Crystal & Case & Functional & Remark & Transition-state interatomic distance of the H–Cl bond made in the reaction [Å] & Transition-state interatomic distance of the Hf–O bond made in the reaction [Å] & d(O–H) at the TS (bond cleaved) [Å] & d(Hf–Cl) at the TS (bond cleaved) [Å] & Lower bound on ν‡ (imaginary mode, absolute value) [cm^-1] \\
\hline
dried amorphous SiO2, with strained, exposed Si and 1.4 free OH per nm² & reaction O-H* + HfCl4 → O-HfCl3* + HCl (first ligand exchange), surface cell area 1.45 nm² & r²SCAN+rVV10 & one patch of a glass that a learned potential made & 1.43 & 2.04 & 1.39 & 2.77 & 384 \\